Simulation summary

- BiNi$_{2}$Y$_{5}$ (I4/mcm, tetragonal): r2SCAN meta-GGA mean atomic volume 25.0 A^3/atom
- scandium digermanate (P$\bar{1}$, triclinic): r2SCAN meta-GGA mean atomic volume 11.9 A^3/atom
- B$_{2}$Ca$_{3}$Ni$_{6}$Ru (Cm, monoclinic): r2SCAN meta-GGA mean atomic volume 13.6 A^3/atom
- Pb$_{2}$Pt$_{3}$Te$_{2}$ (R$\bar{3}$m, rhombohedral): r2SCAN meta-GGA mean atomic volume 23.9 A^3/atom
- Al$_{2}$CuSc$_{2}$ (C2/m, monoclinic): r2SCAN meta-GGA mean atomic volume 18.6 A^3/atom
- HfBeSi (P63/mmc): r2SCAN meta-GGA mean atomic volume 14.0 A^3/atom
- Sn2Te3 (R-3): rev-vdW-DF2 mean atomic volume 37.8 A^3/atom
- Na$_{2}$O$_{7}$Si$_{2}$Zn$_{2}$ (Ama2, orthorhombic): r2SCANh mean atomic volume 12.2 A^3/atom